First-principles data

formula & space group & system & functional & remark & mass-weighted lattice relaxation ΔQ between the +1 and 0 charge states [amu^½ Å] & max. atomic displacement, +1/0 [Å] \\
\hline
monoclinic HfO2 & P21/c & interstitial H next to interstitial H, net spin 1 μB at charge +1 and 0 μB at charge 0, in a metastable form at charge 0 & HSE06 hybrid DFT & one charge is never the lowest (negative U) & 2.14 & 0.12 \\